First-principles data

Calculations on the (11-23) surface plane of Sr2NiPd3 (R-3m, #166) (treated as non-magnetic) with DFT (r2SCAN) yield a surface energy of 1.00 J/m².

Calculations on Sr5B2C4 (P4/m, #83) with r2SCAN+rVV10 yield a bulk modulus of 51 GPa.

Calculations on Pb2InGaTe5 (Cmc2_1, #36) with r2SCAN+rVV10 yield a density of 6.42 g/cm³, an energy above competing phases of 120 meV/atom and a cohesive energy of 3.04 eV/atom.

Calculations on Sc10ZrO2N10 (C2/m, #12) with DFT (r2SCAN) yield a density of 4.36 g/cm³, an energy above competing phases of 40 meV/atom and a cohesive energy of 6.68 eV/atom.

With DFT (r2SCAN), we obtain for Li3FeN2 (Ibam, #72) a formation energy of -0.56 eV per atom.

Calculations on YGa3Ge (P-1, #2) with DFT (r2SCAN) yield a density of 6.25 g/cm³, an energy above competing phases of 9 meV/atom, a cohesive energy of 3.76 eV/atom and a states at Fermi level of 0.20 per eV per atom.

With r2SCAN+rVV10, we obtain for ZnCrTiSe3S (P4_1, #76) a formation energy of -1.06 eV per atom.

Calculations on the (001) surface plane of Cs2NbVS5 (Cm, #8) with DFT (r2SCAN) yield a surface energy of 0.14 J/m².